DFT results

Compound, Space group, Case, Theory, Remark, Result
Hf2VTe6, C2/m, -, rVV10, -, E_form -0.6 eV atom⁻¹
hexagonal AlCo3Zr2, P63/mmc, -, PET-OMat-S (machine-learned potential), -, min. optical phonon freq. at Γ (imag. as negative) 63.94 1/cm
(111) L12 uranium trialuminide surface, -, d_slab = 4.9 Å, MS-PBEl, not the ground state, N(E) within ~0.2 eV of E_F 1.654 states/eV per atom; near-E_F spin polarization 50.21 %; maximum local spin moment 2.229 μ_B
Zn3STe2, P63mc, "neutral H interstitial, 36-atom cell", DFT (r2SCAN), -, net μ_spin per cell 1 μ_B; maximum local spin moment 0.129 μ_B
Co3Pt4Ni, I4/mmm, "(100) surface, 7.5 Å film", DFT (PBEsol), -, N(E) within ~0.2 eV of E_F 1.442 states/eV per atom; near-E_F spin polarization -59.05 %; maximum local spin moment 2.057 μ_B
orthorhombic Ga3Fe2Mn, Cmmm, -, DFT (PBEsol), -, N(E) within ~0.4 eV of E_F 0.664 states/eV per atom; maximum local spin moment 2.579 μ_B
orthorhombic Zr5HfN3, Cmmm, "neutral missing Zr atom (site 2 of 4), supercell of 36 atoms", HSE12s, -, N(E) within ~0.4 eV of E_F 0.450 states/eV per atom
(11-20) trigonal Ni2PtCoSi5 surface, P3m1, d_slab = 7.5 Å, DFT (r2SCAN), -, mean nearest-neighbor separation 2.277 Å; extent of the slab's atomic coordinates along the surface normal 6.080 Å; minimum atomic pair distance r_min 2.150 Å
(110) cubic CoRhHfSc surface, F-43m, d_slab = 11.2 Å, DFT (r2SCAN), -, electron work function 4.1 eV
(11-20) rhombohedral Zn3MgSe3Te surface, R3m, d_slab = 10.3 Å, hybrid DFT (HSE06), -, calculated E_gap 2.6 eV
hexagonal Ga3Ni2RhZr3, P-62m, -, HISS, -, calculated E_gap 0.0 eV
SrNi2Ga2, Fddd, -, DFT (r2SCAN), -, N(E) within ~0.2 eV of E_F 0.560 states/eV per atom
monoclinic AlGa5N5P, Cm, "neutral missing N atom (site 3 of 5), relative to the pure elements, supercell of 36 atoms", DFT (r2SCAN), -, E_f 2.7 eV
tetragonal Nb3O2N, P4/mmm, -, MACE-MPA-0 (machine-learned potential), -, volume 13 Å³/atom
monoclinic Pb3O4 (lead tetroxide), P21/c, -, mBJ, -, average electron effective mass 1.03 m0
(100) orthorhombic MoTi surface, Pmmn, d_slab = 6.6 Å, DFT (r2SCAN), -, N(E) within ~0.2 eV of E_F 1.362 states/eV per atom
MgYPdAg, F-43m, "(110) surface, 21.6 Å film", DFT-LDA, doubtful: it includes the strain energy of another functional's geometry, surface formation energy 1.3 J/m^2
cubic AuNi3O, Pm-3m, "neutral Ni-on-Au antisite defect, relative to the pure elements, supercell of 35 atoms", r2SCAN+rVV10, -, E_f 0.8 eV
trigonal VTi3C2P2, P3m1, "W dopant on a vanadium site, site fraction 1/4", r2SCAN+rVV10, -, energy of substitution 0.6 eV
cubic Pd (palladium), Fm-3m, -, WC, -, N(E) within ~0.4 eV of E_F 1.806 states/eV per atom
(100) tetragonal RhSbO4 surface, I41md, d_slab = 9.8 Å, DFT (r2SCAN), -, N(E) within ~0.2 eV of E_F 0.275 states/eV per atom
trigonal PtSn2S2Se4, P3m1, "neutral missing Se atom (site 4 of 4), relative to the pure elements, supercell of 36 atoms", PET-MAD-S 1.6 (machine-learned potential), doubtful: it includes the strain energy of another functional's geometry, E_f 1.5 eV
tetragonal MoW2ZrN2, P4mm, "B dopant on a N site (next to 1 Mo and 5 W), 12.5% B doping", DFT (r2SCAN), -, N(E) within ~0.4 eV of E_F 0.605 states/eV per atom
monoclinic Ba4Ge2O, P21/m, "Al dopant on a Ge site (site 1 of 2), site fraction 1/8", WC, doubtful: it includes the strain energy of another functional's geometry, energy of substitution 1.2 eV